First-principles data

lapieite (CuNiS₃Sb), ε_biax = +1% in the (001) plane by r²SCAN → longest Cu–neighbour distance in the first coordination sphere 2.287 Å, out-of-plane strain ε⊥ for the (001) orientation -0.813 %
CuLa₃ (space group No. 62) by r²SCAN → longest Cu–neighbour distance in the first coordination sphere 3.056 Å
HfScCu2Si2 (space group P21/m), -1.2% biaxial strain in the (100) plane by r²SCAN → longest Cu–neighbour distance in the first coordination sphere 3.042 Å, out-of-plane strain ε⊥ for the (100) orientation 0.801 %
CoNiFeCu (space group Pmm2), -1.5% biaxial strain in the (001) plane by GGA-PBEsol → longest Cu–neighbour distance in the first coordination sphere 2.530 Å, out-of-plane strain ε⊥ for the (001) orientation 1.402 %